Calculated properties

* Sc8Sn3GeSe4 in R-3m: LDA (remark: doubtful: it includes the strain energy of another functional's geometry) formation energy -1.24 eV per atom
* YWN3 in No. 40: TM (remark: doubtful: it includes the strain energy of another functional's geometry) formation energy -0.99 eV per atom
* SrMg2Rh2 in P4/mbm: PET-MAD-S 1.6 (machine-learned potential) formation energy -0.29 eV per atom
* CoNi2Au3Sn6 in No. 12: SevenNet-0 (machine-learned potential) formation energy -0.22 eV per atom
* Ta2Nb2C5 in No. 8: mBEEF (remark: doubtful: it includes the strain energy of another functional's geometry) formation energy -0.09 eV per atom
* RbHgBr3 in No. 12: PBEsol formation energy -1.11 eV per atom
* V3CrPt12 in No. 229: SevenNet-l3i5 (machine-learned potential) formation energy -0.42 eV per atom
* HfPt2S6 in No. 148: vdW-DF3-opt1 formation energy -0.85 eV per atom
* K2LaO6I in No. 225: PBEsol formation energy -1.80 eV per atom
* YScNb2O8 in No. 3: MACE-MPA-0 (machine-learned potential) formation energy -3.21 eV per atom
* MgPbSe2 in R3m: MACE-MPA-0 (machine-learned potential) formation energy -0.84 eV per atom
* Zn4CuNiSe8 in No. 216: TM (remark: doubtful: it includes the strain energy of another functional's geometry) formation energy -0.15 eV per atom
* V2Fe3S4 in No. 8: PBEsol formation energy -0.66 eV per atom
* Al4Se4TeS in No. 25: PBEsol formation energy -0.76 eV per atom
* LaAu2Ag2 in No. 139: LDA (remark: doubtful: it includes the strain energy of another functional's geometry) formation energy -0.40 eV per atom
* Ag2HgGeSeTe3 in No. 8: PBEsol formation energy -0.08 eV per atom
* SrMg2Sn2 in No. 129: r²SCAN+rVV10 formation energy -0.51 eV per atom
* Ti8C2N in No. 12: MACE-MPA-0 (machine-learned potential) formation energy -0.68 eV per atom
* ZrNbO4 in No. 12: r²SCAN+D3(BJ) formation energy -3.16 eV per atom
* SrCuZnGe2 in No. 129: PBEsol formation energy -0.38 eV per atom
* TiNbSe in No. 129: r²SCAN+D3(BJ) formation energy -0.87 eV per atom
* MgHf2Pt4Zn in R-3m: PBEsol formation energy -0.90 eV per atom
* SrCuInSeS2 in No. 36: PBEsol formation energy -0.97 eV per atom
* SnGeSSe in No. 59: PBEsol formation energy -0.35 eV per atom
* Hg4STe3 in No. 115: PET-OMat-S (machine-learned potential) formation energy -0.13 eV per atom
* TaNiGe in No. 62: r²SCAN formation energy -0.45 eV per atom
* La4Cu2O in I4/mmm: vdW-DF2 (remark: doubtful: it includes the strain energy of another functional's geometry) formation energy -1.00 eV per atom
* BaSrIrBiO6 in P1: LDA (remark: doubtful: it includes the strain energy of another functional's geometry) formation energy -2.15 eV per atom
* Ca2Mg3Ag in No. 194: HSE06 (remark: doubtful: it includes the strain energy of another functional's geometry) formation energy -0.17 eV per atom
* Nb3WNi4Ge4 in No. 6: r²SCAN formation energy -0.41 eV per atom
* Cd4Si3GeP4As4 in No. 1: PBEsol formation energy -0.12 eV per atom
* SrTiO3 in P21/m: SevenNet-l3i5 (machine-learned potential) formation energy -3.13 eV per atom [observed: SrTiO3 (perovskite, Pm-3m): formation enthalpy = -397 kcal/mol (298 K)]